First-principles data

DFT-HSE06 gives trigonal WZr2S3Se3 (P3m1, No. 156) a theoretical bandgap energy of 0.00 eV.

SOGGA gives triclinic KAgMgSeS (P-1, No. 2) a heat of formation of -0.88 eV/atom.

optB86b-vdW gives tetragonal Ti2C (P4_2/mnm, No. 136) a DOS near E_F (about ±0.2 eV) of 0.700 states/eV per atom.

GW (G0W0 from HSE06) gives trigonal AgGaPH (P3m1, No. 156) (using the KGaPH cell parameters) a theoretical minimum direct energy gap of 1.737 eV.